First-principles data

When LaEuTi2O6 in P4/mmm is calculated with PET-OMat-S (machine-learned potential) (remark: without LO-TO splitting), the maximum zone-center phonon frequency (no LO-TO splitting) is 622 cm-1.

We ran CAM-B3LYP on C16H11ClO in P1 (+1% biaxial strain in the (001) plane) and found that its calculated bandgap energy is 5.80 eV.

When rhombohedral Sr₂SbI in R3̄m is calculated with DFT (PBEsol) (remark: doubtful), the average electronic part of the relative permittivity is 6.822 and the zero-frequency electronic refractive index (directional average) is 2.612.

When monoclinic RhAg₂Cu₂Al₅ in Cm is calculated with PET-OMat-S (machine-learned potential), the cell volume per atom is 15.7 A^3/atom.

When rhombohedral LaRu₁₂B₆ in R3̄m is calculated with hybrid DFT (HSE06), the enthalpy of formation is -0.31 eV/atom.

We ran PBEsol+D3 on tetragonal K₂GeCl₆ in I4/m (remark: doubtful) and found that its shear modulus (VRH average) is 11.27 GPa, its VRH Young's modulus is 28.87 GPa, its c11 is 39.83 GPa, its c12 is 9.81 GPa and its c13 is 16.70 GPa.

When tetragonal PbMgSe₂ in P4/mmm is calculated with PET-OMat-S (machine-learned potential), the lowest ω_opt(Γ) (< 0 if imaginary) is -53.62 cm-1.

When tetragonal Ta₂Co₂AlP in I4̄2d is calculated with SevenNet-0 (machine-learned potential), the bulk modulus is 184 GPa.

When tetragonal Ni₄AgSn₂Sb in I4/mmm is calculated with hybrid DFT (HSE06), the calculated bandgap energy is 0.00 eV.

When monoclinic HfTaSnSe₆ in Cm is calculated with r2SCAN-L (remark: doubtful: it includes the strain energy of another functional's geometry), the enthalpy of formation is -0.89 eV/atom.

When tetragonal HfNbZn₆ in P4/mmm is calculated with DFT (PBEsol), the lowest ω_opt(Γ) (< 0 if imaginary) is 104.6 cm-1.

We ran r2SCAN+D3(BJ) on HfZr3S3Se5 in Cm (at 8 GPa) and found that its cell volume per atom is 21.1 A^3/atom.

When monoclinic Cu₂ZnSnSTe₃ in Cm is calculated with hybrid DFT (HSE06) (remark: doubtful: it includes the strain energy of another functional's geometry), the enthalpy of formation is -0.38 eV/atom.

When rhombohedral CsZnCdBO₃Cl₂ in R3 is calculated with DFT (PBEsol), the calculated bandgap energy is 3.17 eV.

When tetragonal NbSn in I4/mmm is calculated with optPBE-vdW, the calculated bandgap energy is 0.00 eV.

We ran HSE06+BSE on 3R beta-CuCNS ([112̄0] axis strained uniaxially by +1.6%) and found that its electron–hole binding energy of the lowest direct excitonic state is 0.422 eV, its optical gap (lowest bright exciton) is 3.224 eV and its index of refraction at 589 nm (excitons included) is 2.319.

When In4Pd6SnPb in C2/m is calculated with PET-OMat-S (machine-learned potential), the enthalpy of formation is -0.42 eV/atom.

We ran SG4 on orthorhombic TiAu₄ in Pnma (-0.75% biaxial strain parallel to (001)) and found that its density of states within about 0.4 eV of the Fermi energy is 0.450 states/eV per atom.

When orthorhombic Mg₂Cd₃S₃Se₂ in Imm2 ([001] axis strained uniaxially by -1%) is calculated with MACE-MPA-0 (machine-learned potential), the cell volume per atom is 26.5 A^3/atom.

We ran DFT (PBEsol) on K2Sb2SSe3 in P1 (at 6 GPa) and found that its electron effective mass is 0.30 mₑ.

We ran DFT (LDA) on CsAsF4 in C2 (remark: doubtful: it relaxed to a cell whose proportions differ from the given one's by over 8%) and found that its orientationally averaged effective hole mass (harmonic average) is 8.422 mₑ.

When monoclinic Ge₈Bi₂AsP₃ in Pm is calculated with MACE-MPA-0 (machine-learned potential), the lowest ω_opt(Γ) (< 0 if imaginary) is 22.56 cm-1.

We ran r2SCAN+rVV10 on Ag2WBr6 in R-3 (-0.75% biaxial strain in the (0001) plane) and found that its length of lattice vector a is 6.853 Å, its c-axis length is 17.55 Å, its mass density is 6.133 g/cm^3, its average nearest-neighbor distance is 2.564 Å, its minimum first-shell coordination distance d_min of Br is 2.519 Å and its strain perpendicular to the (0001) plane is 0.492 %.

We ran DFT (PBEsol) on orthorhombic Ti₄BC in Imma (under an applied pressure of 8 GPa) and found that its cell volume per atom is 12.9 A^3/atom.